r2SCAN meta-GGA run on GaN, F_i–v_Ga complex, spin state with total moment 0 μB for defect charge -2 and 1 μB for defect charge -3 (remark: a lower electronic state was found; one charge is never the lowest (negative U); from an extrapolated curve; such values missed their lab check) finished: relaxation energy in charge state -3, from the equilibrium geometry of charge state -2 = 3.60 eV
PBEsol on r²SCAN geometries run on CTa (space group Fm-3m), Ir diffusing by the vacancy mechanism, substitutional on the C site, paired with V_C (remark: not checked against measurements; activation energies built on it missed their lab check) finished: migration barrier in all three dimensions = 2.94 eV, highest saddle-point energy for solute jumps, relative to the most stable solute–vacancy pair = 2.17 eV
PBE0-D3(BJ)/SMD//B3LYP-D4 run on the aqueous cleavage of the Ta-N bond of TaO(OH)2-NHTaO(OH)2 (a cluster model of the oxidised surface of a nitride of Ta) by HF, 3 further explicit waters, etchant at 1 mol/L, a path on which the metal first binds the new group (remark: this method missed its lab check; the metal has fewer neighbors than in many solids, so may react far more easily than its film; the metal may hold too few waters; ωB97M-V's barriers on metals are below measured ones; forms with a further bridge, which can be much lower, were left out) finished: ΔG‡(25 °C, largest rise from reactants or any earlier minimum) = 46.0 kJ mol⁻¹, log10(k_Eyring/s⁻¹) per bond at 25 °C with 1 mol/L etchant = 4.7
HSE06 ΔSCF on r²SCAN geometries run on amorphous mixed oxide of indium, gallium and zinc in the atomic proportions 2:1:3, O atom (neighbours Zn at 2.00 Å (which has 4 O), In at 2.12 Å (5 O), In at 2.20 Å (4 O), Zn at 2.27 Å (5 O); 2.88 Å from the defect) at an O vacancy (charge 0; the missing O was bonded to 3 In and 1 Zn; nearest metals Zn at 1.9 Å, In at 1.9 Å, In at 2.1 Å, In at 2.3 Å and Ga at 3.3 Å) (remark: not checked against measurements; a learned potential made the glass) finished: O 1s core-level binding energy shift relative to the O average in the defect-free film = -0.78 eV
HSE06 on r²SCAN geometries run on amorphous In-Zn oxide (In:Zn = 1:5), O atom (bonded to 4 Zn; 3.48 Å from the defect) at interstitial H (charge -1; as a hydroxyl; nearest metals Zn at 2.4 Å, Zn at 2.5 Å, Zn at 2.7 Å, Zn at 2.8 Å and Zn at 2.8 Å) (remark: such values missed their lab check; a learned potential made the glass; it may ionize in a larger cell; metals trap two of the electrons, and in HSE06 such forms are almost never as stable as charge +1) finished: ¹⁷O quadrupolar coupling constant C_Q = 1.90 MHz
ωB97X-D3(BJ) run on protolytic elimination of HF from SiF3NH2 + NH3 to form SiF2(NH2)2 in the gas phase finished: r(Si–F) of the reacting bond in the first reactant = 1.58 Å, Mayer bond order of the first reactant's reacting silicon–fluorine bond = 1.16, Hirshfeld partial charge on the Si atom of the first reactant = 0.61 e, length of the reacting H–N bond in the second reactant = 1.01 Å, Mayer bond order of the reacting H-N bond in the second reactant = 1.00
r²SCAN molecular dynamics run on fluorine-modified reconstructed m-HfO2(001), with O replaced by 2 F (0.9 per 100 Å²), recoil ejection of F from the surface, 8.717 eV F recoil perpendicular to and away from the surface, outermost site, 2 F–Hf surface bonds, cell area 1.06 nm², 0 K, one run (remark: the fragment may still share charge with the slab where its flight was stopped) finished: normal kinetic energy of the F atom at 55.91 fs = 2.00 eV
HSE06 ΔSCF on r²SCAN+rVV10 geometries run on (111) face of silicon in which each topmost atom carries one OH, C atom (in C2H6In; bonded to 3 H and In; one of 2 alike) of reacted InMe3 (split into C2H7InO (with OH from the slab, with no bond to the surface) and CH3 (on Si)), surface coverage 0.87 nm⁻² (remark: its lab check passed, but had no case like this; an idealized termination; other products may be lower) finished: C 1s core-level binding energy (CLBE, from the surface's pre-adsorption vacuum level, aligned to one measured peak) = 289.05 eV
PBEsol ΔSCF on r²SCAN geometries run on 4H-CSi (space group P63mc), Cl_C–B_Si complex, 4H polytype, charge +2, on the Si site with 4 C at 1.88 to 1.89 Å and the C site with 4 Si at 1.88 to 1.90 Å, atom: B with 3 C at 1.64 to 1.65 Å, part of the defect (remark: such values missed their lab check, which had only other elements) finished: B 1s core-level binding energy shift relative to substitutional B on the Si site in charge state -1 = 1.68 eV
r²SCAN on HSE06 geometries run on β-N4Si3, Nb_Si, charge -1, spin 1, about Cs symmetry, nucleus: N with 2 Si at 1.69 Å and 1 Nb at 2.13 Å, 2.13 Å from the atom with the most spin (remark: in a test radical the isotropic part was over 25% off the all-electron value) finished: isotropic part of the nitrogen-14 hyperfine tensor = -1.71 MHz, dipolar hyperfine coupling T of ¹⁴N (A∥ = A_iso + 2T) = -0.29 MHz
r²SCAN on HSE06 geometries run on m-O2Zr, Co_Zr, charge 0, spin 5/2, about C1 symmetry, nucleus: Zr with 7 O at 2.05 to 2.26 Å, 3.8 Å from the atom with the most spin (remark: hardly checked against measurements for such a metal; the isotropic part lacks core polarization; in a test radical the isotropic part was over 25% off the all-electron value) finished: Zr-91 spin-dipolar hyperfine constant A_dip (A∥ = A_iso + 2A_dip) = -0.66 MHz
G0W0@ωB97X-D3(BJ)//ωB97X-D3(BJ) run on gaseous InMe(NMe2)2, name: bis(dimethylamido)(methyl)indium finished: negative of the energy of occupied level 1 relative to vacuum, counted from the highest, degenerate levels grouped = 7.6 eV